Computed values

| Crystal | Space group | Case | Method | Bulk modulus [GPa] |
|---|---|---|---|---|
| Janus SnSSe | #156 | - | PET-MAD-S 1.6+D3(BJ) (machine-learned potential) | 38 |
| tetragonal AlB$_{2}$P$_{2}$As | #119 | - | SevenNet-0 (machine-learned potential) | 106 |
| MnFeW2Si4 | Pmc21 | 2 + 2 superlattice | MACE-MPA-0 (machine-learned potential) | 155 |
| rhombohedral Ta$_{2}$CuLiO$_{6}$ | #148 | 2:2 superlattice | SevenNet-0+D3(BJ) (machine-learned potential) | 181 |
| monoclinic ordered Ta$_{0.5}$Nb$_{0.5}$Sb$_{2}$ | #10 | 1:1 superlattice | PET-OMAD-S (machine-learned potential) | 105 |
| monoclinic ordered Si$_{0.375}$Ge$_{0.375}$Sn$_{0.25}$ | #7 | 2:2 superlattice | MACE-MPA-0 (machine-learned potential) | 64 |
| monoclinic ordered GaP$_{0.5}$Sb$_{0.25}$As$_{0.25}$ | #8 | 1:1 superlattice | PET-OMAD-S (machine-learned potential) | 65 |
| Co2Pt2CuNi | Pmm2 | 1 + 1 superlattice | EAM (force field) | 196 |